Simulation summary

r2SCAN predicts that Cs2RbAsF6 (Fm-3m) (+2.4% biaxial strain in the (110) plane) has a ΔE vs. the undeformed cell of 2.888 meV atom⁻¹ and a direction-averaged in-plane stress σip (positive for tension) of 1.066 GPa. PET-OMat-S (machine-learned potential) predicts that cubic Ge2SiN4 (Fd-3m) (-0.75% biaxial strain in the (001) plane) has a ΔE vs. the undeformed cell of 1.604 meV atom⁻¹ and a direction-averaged in-plane stress σip (positive for tension) of -3.612 GPa.